Computed values

When Ag2CaSnCl6 (R3) is calculated with revTPSS, the calculated minimum direct band gap is 3.136 eV. We ran DD-r²SCANH on Ba2SrH3O3Br3 (R3, #146) (+1% uniaxial strain along [11-20]) and found that its calculated minimum direct band gap is 7.116 eV. We ran r²SCAN+D3(BJ) on Sc2AsPSe8 (P1, #1) (on the lattice of Au2AsPSe8) and found that its calculated minimum direct band gap is 0.729 eV. We ran CAM-B3LYP on HfZrS4 (P2/m, #10) (-3% uniaxial strain along [010]) and found that its calculated minimum direct band gap is 4.176 eV. We ran BEEF-vdW on Ba3PCl3 (Pm-3m, #221) (on the lattice of Sr3PCl3) and found that its calculated minimum direct band gap is 0.689 eV. When Bi2In2S5O (P1) (-0.75% biaxial strain in the (010) plane) is calculated with r²SCAN+SOC, the calculated minimum direct band gap is 1.567 eV. When BeHgGeTe4 (I-4, #82) is calculated with HSE, the calculated minimum direct band gap is 1.117 eV. When Zn5S4Te (R3m, #160) (at 4.5 GPa) is calculated with GW (G0W0@r²SCAN), the calculated minimum direct band gap is 1.542 eV. When ZnGa2SiN4 (I-42m, #121) is calculated with GW (G0W0@r²SCAN), the calculated minimum direct band gap is 4.194 eV. When Tl2HfBr6 (C2/m, #12) is calculated with GGA-PBEsol, the calculated minimum direct band gap is 2.902 eV. We ran HSE on Ga2S2Te (Cc, #9) (-3% uniaxial strain along [100]) and found that its calculated minimum direct band gap is 2.642 eV, its strain energy per atom is 3.806 meV/atom and its uniaxial stress (tension positive) is -1.605 GPa. We ran optB88-vdW on LaBiSc2O6 (Imm2, #44) and found that its calculated minimum direct band gap is 2.778 eV. When 1T-PtS2 (+1.5% biaxial strain in the (10-10) plane) is calculated with HISS, the calculated minimum direct band gap is 2.110 eV. We ran BLYP on SrLaAuSTe2 (Cmcm, #63) (+1.6% biaxial strain in the (001) plane) and found that its calculated minimum direct band gap is 0.804 eV. When ScGaAlN3 (P63mc, #186) is calculated with r²SCANh, the calculated minimum direct band gap is 4.146 eV. When BSeF (Amm2) (on the lattice of BSF) is calculated with rVV10, the calculated minimum direct band gap is 2.151 eV.